According to HSE06 ΔSCF on r2SCAN+rVV10 geometries, a C atom (bonded to 2 H and 2 C; one of 2 alike) of intact adsorbed tricarbonyl(1,3-cyclohexadiene)ruthenium on hydroxylated monoclinic HfO₂(1̄11) surface (2.3 terminal OH/nm², 2.3 bridging OH/nm²) (coverage 0.76 × 10¹⁴ cm⁻²) (remark: its lab check passed, but had no case like this) has a binding energy Eb of the carbon 1s level with respect to the vacuum level of the surface without adsorbates (calibrated to one measured line) of 290.46 eV.
At the PBEsol ΔSCF on r2SCAN+rVV10 geometries level, a C atom (in C16H41HfN4; bonded to 3 H and C; C-C 1.53 Å; one of 7 alike) of reacted Hf(NEt2)4 (turned into C16H41HfN4 (with H from the slab, on O)) on amorphous SiO₂ with a surface OH density of 4.1 nm⁻² (coverage 0.34 × 10¹⁴ cm⁻²) (remark: its lab check passed, but had no case like this; one small patch, and a learned potential made the glass; the surface is metastable, as it has a lower form; other products may be lower) shows a binding energy Eb of the carbon 1s level with respect to the vacuum level of the surface without adsorbates (calibrated to one measured line) of 290.23 eV.
At the r2SCAN ΔSCF on r2SCAN+rVV10 geometries level, a C atom (bonded to 3 H and N; one of 6 alike) of intact adsorbed SiH(NMe2)3 on bare, unpassivated (0001) surface of the α polymorph of Al₂O₃ (coverage 0.73 × 10¹⁴ cm⁻²) (remark: its lab check passed, but had no case like this) shows a binding energy Eb of the carbon 1s level with respect to the vacuum level of the surface without adsorbates (calibrated to one measured line) of 291.49 eV.
According to r2SCAN ΔSCF on r2SCAN+rVV10 geometries, a C atom (bonded to 2 H, O and C) of intact adsorbed BuOH on O(2×1)/Mo(110) with threefold-hollow adsorption at θ_O = 0.5 (coverage 0.89 × 10¹⁴ cm⁻²) (remark: its lab check passed, but had no case like this) has a C 1s core-level binding energy (CLBE, Fermi-level reference, aligned to one measured peak) of 286.61 eV.
At the RPBE ΔSCF on r2SCAN+rVV10 geometries level, a C atom (bonded to 3 H and Al, and to Ru of the surface; one of 2 alike) of intact adsorbed AlMe2Cl on clean Ru(0001) (coverage 0.99 × 10¹⁴ cm⁻²) (remark: its lab check passed, but had no case like this; at best metastable, as a reacted form is lower) shows a C 1s core-level binding energy (CLBE, Fermi-level reference, aligned to one measured peak) of 283.44 eV.
According to HSE06 ΔSCF on r2SCAN+rVV10 geometries, a C atom (bonded to O, and to Si of the surface) of intact adsorbed CO on bare Si(100), with buckled dimers (p(2×2)) (coverage 0.85 per nm²) (remark: less sure, as electrons probably drifted into a level that the hole pulls down) has a binding energy Eb of the carbon 1s level with respect to the vacuum level of the surface without adsorbates (calibrated to one measured line) of 292.36 eV.
At the RPBE ΔSCF on r2SCAN+rVV10 geometries level, a C atom (bonded to 3 H and C; one of 3 alike) of intact adsorbed AlEt3 on Ir(111)-(2×2) with 0.25 ML of O in fcc sites (coverage 0.98 × 10¹⁴ cm⁻²) (remark: its lab check passed, but had no case like this; at best metastable, as a reacted form is lower) shows a C 1s core-level binding energy (CLBE, Fermi-level reference, aligned to one measured peak) of 283.37 eV.
At the PBEsol ΔSCF on r2SCAN+rVV10 geometries level, a C atom (bonded to 3 C) of gaseous isobutene (single molecule in vacuum) shows a C 1s binding energy (referenced to the vacuum level, calibrated to one measured line) of 290.86 eV and a carbon 1s core-electron binding energy shift (ΔCEBE) from C bonded to 4 H in gaseous CH₄ of 0.02 eV.